Computed values

PBE+D4+U predicts that gallium substituting for zinc (next to 3 S and 1 Te) in rhombohedral ordered ZnS0.5Te0.5 (#160) (x_Ga = 7.14%) has a net spin moment of the cell of 0.926 μB and a largest spin moment on one atom of 0.242 μB.
DFT (LDA) predicts that trigonal WMo2 (#164) has a density of states within about 0.2 eV of the Fermi level of 0.560 states/eV per atom and a mean Fermi velocity of 7.752 10⁵ m/s.